First-principles data

Within r2SCAN, an O vacancy near the interface of orthorhombic HfO$_{2}$(100) on amorphous SiO$_{2}$ (4.6 Å from interface 2 in a-SiO$_{2}$, coordinated by 2 Si) (remark: one site in one model; not converged with the cell's size; the same calculation in HSE06 missed its lab check) is found to have a transition level above valence band of orthorhombic HfO2 (+2/0) of 1.38 eV.